| formula | space group | method | E$_{f}$ [eV atom⁻¹] |
|---|---|---|---|
| Cs$_{2}$ScInBr$_{6}$ | Fm-3m, No. 225 | r2SCAN+rVV10 | -1.78 |